Simulation summary

[r²SCAN+rVV10] Ru(0001), with a quarter layer of O in hcp hollows (2×2), surface Ru atom (bonded to 9 Ru, and to Cl of the adsorbate; 1.2 Å below the adsorbate-free surface's top heavy atom) beside intact adsorbed SiMeCl3, coverage 0.99 per nm² (remark: at best metastable, as a reacted form is lower): shortest bond length Ru-Ru = 2.58 Å, longest bond length Ru-Ru = 2.72 Å, bond length Ru-Cl (to the adsorbate) = 2.60 Å